Calculated properties

Q: What does DFT (r2SCAN) give for tetragonal KIrO₄ in I4₁/amd?
A: The theoretical density is 4.48 g/cm3, the energy relative to competing phases is 146 meV atom⁻¹ and the E_coh per atom is 4.10 eV/atom.

Task: estimate the r²SCAN+rVV10 result for monoclinic Y₂Zr₂O₂N₂I₃F in P2₁/m.
Answer: theoretical density 5.40 g/cm3, energy relative to competing phases 32 meV atom⁻¹ and E_coh per atom 6.07 eV/atom

Q: What does r²SCAN+rVV10 give for AlTaWO7 in Pnna?
A: The theoretical density is 7.91 g/cm3, the energy relative to competing phases is 64 meV atom⁻¹ and the E_coh per atom is 6.87 eV/atom.

Task: estimate the DFT (r2SCAN) result for orthorhombic Li₄AlBO₂N₂ in Pmmn.
Answer: theoretical density 2.02 g/cm3, energy relative to competing phases 50 meV atom⁻¹ and E_coh per atom 4.88 eV/atom

Task: estimate the r²SCAN+U result for monoclinic LiFe(SO₄)F in C2/m.
Answer: theoretical density 3.29 g/cm3 and energy relative to competing phases 28 meV atom⁻¹
When LiFe(SO4)F (triclinic, P-1) is measured, the density is 3.23 g/cm³.

Q: What does r²SCAN+rVV10 give for In3Ga2Sb5 in I4/mmm?
A: The theoretical density is 6.80 g/cm3, the energy relative to competing phases is 275 meV atom⁻¹, the E_coh per atom is 2.73 eV/atom and the electronic density of states at the Fermi level N(E_F) is 0.47 per eV per atom.

Task: estimate the r²SCAN+U+rVV10 result for monoclinic Bi₂CoSnO₆ in P2₁/c.
Answer: theoretical density 9.03 g/cm3 and energy relative to competing phases 38 meV atom⁻¹

Task: estimate the r²SCAN+rVV10 result for SnGeSb2 in Cm (no spin).
Answer: theoretical density 5.92 g/cm3 and E_coh per atom 3.25 eV/atom

Task: estimate the DFT (r2SCAN) result for BaVC in P4/nmm.
Answer: theoretical density 4.88 g/cm3, energy relative to competing phases 248 meV atom⁻¹, E_coh per atom 4.94 eV/atom and electronic density of states at the Fermi level N(E_F) 0.44 per eV per atom

Q: What does DFT (r2SCAN) give for orthorhombic Mn₂IrAl in Cmcm?
A: The theoretical density is 9.81 g/cm3, the energy relative to competing phases is -12 meV atom⁻¹, the E_coh per atom is 4.86 eV/atom and the electronic density of states at the Fermi level N(E_F) is 0.42 per eV per atom.

Task: estimate the DFT (r2SCAN) result for monoclinic YNbO₄ in P2/c.
Answer: theoretical density 5.57 g/cm3, energy relative to competing phases -109 meV atom⁻¹ and E_coh per atom 7.11 eV/atom
Measurements on YNbO4 (β-fergusonite, C2/c) find a density of 5.57 g/cm³ (calculated from cell).

Task: estimate the r²SCAN+rVV10 result for monoclinic CaZrSe₃ in P2/m.
Answer: theoretical density 4.49 g/cm3, energy relative to competing phases 30 meV atom⁻¹ and E_coh per atom 5.11 eV/atom